Computed values

Compound  Functional  Remark  Result
CuAu(101) on W-ended WC(0001) (tungsten carbide structure)  r2SCAN+rVV10  -  work of separation 3.95 J/m2; work of adhesion (capped at twice the metal surface energy) 2.81 J/m2; θc 0 deg; interfacial distance 2.23 angstrom
hexagonal Hf(0001)/cubic TaC(100) junction  r2SCAN+rVV10  -  work of separation 3.68 J/m2; shortest nearest-neighbour distance across the interface 2.25 angstrom; contact potential Vc 0.999 eV
face-centered cubic Al(100)/cubic KNiF3(100) junction  r2SCAN+rVV10  this method failed a lab check: work of separation  work of separation 1.19 J/m2
cubic CdSe(111)A/rhombohedral Sb2Te2Se(0001) junction  r2SCAN+rVV10  -  work of separation 0.362 J/m2; shortest nearest-neighbour distance across the interface 3.23 angstrom; dipole potential step across the interface 0.421 eV
orthorhombic perovskite YScO3(100)/M'-type GdTaO4(001) junction  r2SCAN+rVV10  -  work of separation 1.72 J/m2; shortest nearest-neighbour distance across the interface 2.17 angstrom; dipole potential step across the interface -0.550 eV
hexagonal TaSi2(10-10)/tetragonal Rb2CaH4(001) junction  r2SCAN+rVV10  this method failed a lab check: work of separation  work of separation 0.978 J/m2
cubic SrTiO3(100)/tetragonal SnO2(100) junction, coincidence cell 2  r2SCAN+rVV10  -  work of separation 0.939 J/m2; shortest nearest-neighbour distance across the interface 1.98 angstrom; dipole potential step across the interface -1.20 eV
TiO2(101) (I41/amd)/orthorhombic K2SO4(010) junction  r2SCAN+rVV10  -  work of separation 0.730 J/m2; shortest nearest-neighbour distance across the interface 2.09 angstrom; dipole potential step across the interface 1.29 eV
hexagonal Cr2AlC(0001)/orthorhombic Sr2Si(001) junction  r2SCAN+rVV10  this method failed a lab check: work of separation  work of separation 2.16 J/m2
ferroelectric orthorhombic HfO2(100)/tetragonal MnF2(100) junction  r2SCAN+rVV10  -  work of separation 0.925 J/m2; shortest nearest-neighbour distance across the interface 2.04 angstrom; dipole potential step across the interface 0.137 eV
YTaO4(−111) with a Ni(001) overlayer  r2SCAN+rVV10  this method failed a lab check: a work of adhesion's change between two substrates  work of separation 1.41 J/m2; work of adhesion (capped at twice the metal surface energy) 1.41 J/m2; θc 121 deg
cubic TiC(100)/cubic GaSb(100) junction  r2SCAN+rVV10  this method failed a lab check: work of separation  work of separation 1.09 J/m2
tetragonal RbAlF4(001)/scheelite-type CaWO4(001) junction  r2SCAN+rVV10  -  work of separation 0.197 J/m2; shortest nearest-neighbour distance across the interface 3.04 angstrom; dipole potential step across the interface -0.270 eV
F-43m SiGe(110) on Ibam SiS2(010)  r2SCAN+rVV10  -  work of separation 0.0745 J/m2; shortest nearest-neighbour distance across the interface 3.44 angstrom; dipole potential step across the interface 0.510 eV
TaN(10-10) (P-6m2)/cubic TiNiSn(100) junction  r2SCAN+rVV10  this method failed a lab check: work of separation  work of separation 2.09 J/m2
rhombohedral CrGeTe3(0001)/trigonal La2O3(0001) junction  r2SCAN+rVV10  -  work of separation 0.428 J/m2; shortest nearest-neighbour distance across the interface 3.36 angstrom; dipole potential step across the interface -0.100 eV